DFT results

TASK run on SrCu3 (R-3m, No. 166), (11-20) facet, 6.2 Å thick finished: work function = 3.0 eV
r2SCAN+rVV10 run on Lu8O8H5F3 (R3m, No. 160) finished: electron effective mass = 2.38 electron masses